* alpha-Ga2O3 (R-3c), Cd on Ga's site: r²SCAN (remark: this charge state isn't settled) distance from the Cd atom to its nearest neighbour, O (charge +1) 2.10 Å, displacement of the Cd atom from the lattice site (charge +1) 0.02 Å, distance from the Cd atom to its nearest neighbour, O (charge -1) 2.11 Å, displacement of the Cd atom from the lattice site (charge -1) 0.22 Å